First-principles data

## TbMnSi in P4/nmm, (103) surface, ending in Si over Tb, Mn and Si
r²SCAN results
direction-averaged surface stress (tensile positive): 0.8 N/m

## alpha-quartz SiO2 in P3221, C on O's site next to interstitial Cu
HSE06 results
double donor level (+/2+) above E_v: 0.95 eV
double donor level (+/2+) below E_c: 6.83 eV
donor level (0/+) above E_v: 3.13 eV
donor level (0/+) below E_c: 4.66 eV
acceptor level (−/0) above E_v: 5.26 eV
acceptor level (−/0) below E_c: 2.52 eV

## Sc2Pt in Pnma, (001) surface, ending in Sc over Pt
r²SCAN results
E_vac − E_F: 3.07 eV

## wolframite-type InNbO4, Yb incorporated on the In sublattice, at the allowed chemical potentials that minimize its formation energy
r²SCAN with HSE06 band edges results
energy of formation for net charge +1 with the electron chemical potential at the VBM: 0.29 eV
energy of formation for net charge 0 with the electron chemical potential at the VBM: 0.28 eV
energy of formation for net charge -1 with the electron chemical potential at the VBM: 4.15 eV

## CoSn-type PbRh(10-10), outermost layer half a plane of PbRh, subsurface Pb
r²SCAN results
change in distance of the outermost Rh atoms from the slab midplane on relaxation: -0.15 Å
change in distance of the outermost Pb atoms from the slab midplane on relaxation: -0.16 Å

## B6BrCs3H12Se4 in No. 186, Se-site vacancy, 2b position, fractional coordinates 1/3, 2/3, 0.28, at the chemical potentials of the compound's decomposition products
r²SCAN with HSE06 band edges results
remark: further charges may be stable
E_form (E_F at midgap): 1.68 eV

## Hf6Pd7Ga16 in Fm-3m, neutral Hf vacancy, Hf-rich
r²SCAN results
E_form: 1.62 eV

## Bi2ClErO4 in No. 123, H interstitial defect
r²SCAN with HSE06 band edges results
remark: 4f levels left out
donor level (0/+) above E_v: 2.44 eV
donor level (0/+) below E_c: 0.01 eV